Computed values

Q: What does ωB97M-V//r²SCAN+rVV10 give for the etch reaction MgF2(s) + THF(g) → MgF2(THF)(g) of bulk MgF2 crystal (space group P42/mnm) (remark: only r2SCAN+rVV10 has a lab check's verdict)?
A: The total reaction energy per atom removed is 2.89 eV.

Task: estimate the DD-PBE0 + transition-state theory with r²SCAN prefactors result for interstitial H in amorphous In-Mg-O with an In/Mg atomic ratio of 5/1 (145-atom cell, configuration 2) (remark: a learned potential made the glass; the activation energy is too high, to judge by measurements on In-Ga-Zn oxides).
Answer: common logarithm of the defect's diffusion coefficient in cm² s⁻¹, charge state +1, 100 °C -20.9, common logarithm of the defect's diffusion coefficient in cm² s⁻¹, charge state +1, 200 °C -16.6, common logarithm of the defect's diffusion coefficient in cm² s⁻¹, charge state +1, 300 °C -13.9 and common logarithm of the defect's diffusion coefficient in cm² s⁻¹, charge state +1, 400 °C -12.0

Task: estimate the HSE06//r²SCAN+rVV10 result for the initially bare anatase TiO2(001) surface at an adsorbed HF coverage of 7.0 nm⁻² (1.28 nm² supercell) (remark: a rebuilt layer, which a real surface needn't reach; the starting surface has a lower form).
Answer: surface-modification-induced change in vacuum level relative to the electrostatic potential at the slab center 0.41 eV

Q: What does r²SCAN+rVV10//rev-vdW-DF2 give for the reaction TiCpCl3* → TiCl3* + (Cp)* on Al-terminated Al3Ti(110) precovered with 5.0 C2H5 per nm² (supercell area of 1.4 nm²) (remark: the same calculation in rev-vdW-DF2 missed its lab check on clean surfaces' barriers; the program warned about an electronic state; the layer rearranges into a higher form than its reference, and a lower one may exist; a lower path, on which other bonds change too, may exist)?
A: The activation barrier relative to the adsorbed reactant is 3.81 eV and the Ea,app (from the gas-phase reactant) is 3.31 eV.

Q: What does r²SCAN+rVV10 give for an Os monomer on Cu(100)?
A: The nearest-neighbor Cu distance at the saddle point of the minimum-barrier hop is 2.33 angstrom, the perpendicular height at the transition state for the most favourable hop, referenced to the clean surface's highest atom is 1.73 angstrom, the atoms-in-molecules (AIM) charge at the saddle point of the minimum-barrier hop is -0.16 e and the size of the adatom's Hirshfeld spin moment at the activated state of the easiest hop is 2.73 Bohr magnetons.

Task: estimate the HSE06 result for Mo on Al's site in wurtzite AlN (space group P63mc) (charge +2, spin 1/2, about Cs symmetry, nucleus: Al with 4 N at 1.86 to 1.96 Å, 3.08 Å from the atom with the most spin, mean of 2 alike) (remark: the isotropic part lacks core polarization).
Answer: ²⁷Al Fermi contact coupling A_iso 22.9 MHz and axial part b of the aluminum-27 hyperfine interaction (A∥ = A_iso + 2b) 1.77 MHz

Task: estimate the r²SCAN result for an In atom (with a share of the trapped electrons; neighbours O at 2.13, 2.14, 2.35, 2.37 and 2.48 Å; nearest metal In at 2.98 Å; 5.54 Å from the defect) at interstitial H (charge -1; as a hydroxyl; nearest metals Ga at 2.5 Å, Ga at 2.6 Å, Ga at 2.6 Å, In at 2.8 Å and In at 2.8 Å) in amorphous In-Ga-Zn oxide (In:Ga:Zn = 3:2:1) (remark: not checked against measurements; a learned potential made the glass; it may ionize in a larger cell; metals trap two of the electrons, and in HSE06 such forms are almost never as stable as charge +1; includes a lasting rearrangement of the glass; without the cell's charged background, about 0.2 eV higher per unit of positive charge; with the core hole its sign may differ).
Answer: initial-state chemical shift of the In 1s binding energy from its mean in the defect-free film 0.31 eV and initial-state In 1s core-level binding energy shift relative to the same atom in the defect-free structure 0.20 eV

Task: estimate the transition-state theory with Eckart tunneling on PW6B95-D3(BJ)//ωB97X-D3(BJ) result for the gas-phase ligand exchange ReF6 + AlH(CH3)2 → ReHF5 + Al(CH3)2F (remark: not checked against measurements; overstated, as the saddle lies below the reactants; strong spin-orbit coupling is left out).
Answer: common logarithm of the high-pressure limiting rate coefficient in cm³ molecule⁻¹ s⁻¹ at 100 °C -13.5, common logarithm of the high-pressure limiting rate coefficient in cm³ molecule⁻¹ s⁻¹ at 200 °C -13.8, common logarithm of the high-pressure limiting rate coefficient in cm³ molecule⁻¹ s⁻¹ at 300 °C -14.0 and common logarithm of the high-pressure limiting rate coefficient in cm³ molecule⁻¹ s⁻¹ at 400 °C -14.0